| Compound | Space group | Method | Result |
|---|---|---|---|
| monoclinic La2 Na2 S3 Se1 | Cm | r²SCAN+D3(BJ)-ATM | hole effective mass mh* harmonically averaged over directions 1.164 m₀ |
| rhombohedral Sc2 Se3 | R-3 | GGA-PBEsol | hole effective mass mh* harmonically averaged over directions 0.289 m₀; arithmetic mean of the Voigt and Reuss shear moduli 32.57 GPa; aggregate Young's modulus Y (VRH) 80.75 GPa; elastic stiffness constant C11 95.56 GPa; elastic stiffness constant C12 28.35 GPa |